Calculated properties

Q: What does DFT-PBEsol give for the (100) surface of Mo2Re2H3 [Pbam]?
A: The surface energy γ is 2.53 J m⁻².